Computed values

Q: What does DFT (PBE) give for AgCu$_2$Al [P3m1, trigonal]?
A: The volume is 14 Å³ per atom.